With r2SCAN, we obtain for Sr4Mg3F14 [P-62m, #189] (remark: signs depend on the cell's orientation) an ions' part of the Pockels coefficient (r11) of -0.56 pm/V.
With r2SCAN, we obtain for durangite (NaAl(AsO4)F) (300 K) a lattice thermal conductivity within one 100 nm grain (a) of 4.8 W/(m K), a lattice thermal conductivity within one 100 nm grain (b) of 4.5 W/(m K) and a lattice thermal conductivity within one 100 nm grain (c) of 4.0 W/(m K).